Computed values

| Compound | Symmetry | Theory | Remark | Frequency of the lowest Γ-point optical mode (negative values denote imaginary frequencies) [cm^-1] |
|---|---|---|---|---|
| tetragonal Co3CuAl4 | P4/mmm | MACE-MPA-0 (machine-learned potential) | - | 108.5 |
| monoclinic Cs2AuCdO | P21/m | SevenNet-0 (machine-learned potential) | doubtful: it relaxed to a cell whose proportions differ from the given one's by over 8% | 26.53 |
| RhPd4Ni4 | I4/mmm | PBEsol | - | 105.8 |
| CaMgAu2 | P4/mmm | PET-OMAD-S (machine-learned potential) | - | 62.86 |
| tetragonal Cd4SnS5 | I4/mmm | PBEsol | - | 40.28 |
| tetragonal HfZr5In4 | P4/mmm | PBEsol | - | 42.61 |
| Ca3PdIn3Sn2 | P-62m | SevenNet-l3i5 (machine-learned potential) | - | 44.51 |
| monoclinic Li2HgHF6 | C2/m | PBEsol | - | 103.9 |
| tetragonal Ti2Fe | I4/mmm | PBEsol | - | 202.2 |
| tetragonal Ti4TaRu5 | P4/mmm | MACE-MPA-0 (machine-learned potential) | - | 54.81 |
| tetragonal Ni8Al | I4/mmm | PET-OMat-S (machine-learned potential) | - | 180.7 |
| orthorhombic ZrSnS2Se2 | Pmn21 | PET-OMat-S+D3(BJ) (machine-learned potential) | - | 24.22 |
| Sn5BiSb4 | I4/mmm | PBEsol | - | 15.37 |
| tetragonal Pb8Te | I4/mmm | PBEsol | - | 30.32 |
| V2FeGa | Ama2 | PBEsol | - | 140.8 |
| TaMo6 | I4/mmm | SevenNet-0 (machine-learned potential) | - | 49.74 |
| D022-TiNi3 | - | MACE-MPA-0 (machine-learned potential) | - | 155.6 |
| tetragonal ScHf4N4 | I4/m | PBEsol | - | 139.2 |
| cubic TiRuIrAl | F-43m | PBEsol | - | 214.3 |
| tetragonal CoPtCu2 | I-4m2 | MACE-MPA-0 (machine-learned potential) | - | 119.5 |
| tetragonal CrNi5Zn4 | P4/mmm | PBEsol | - | 69.40 |
| tetragonal Ti2NbRu3 | P4/mmm | SevenNet-l3i5 (machine-learned potential) | - | 30.48 |
| cubic TiNb2V | F-43m | PBEsol | - | 112.0 |
| tetragonal V3Ag2 | I4/mmm | MACE-MPA-0 (machine-learned potential) | doubtful: it relaxed to a cell whose proportions differ from the given one's by over 8% | 73.49 |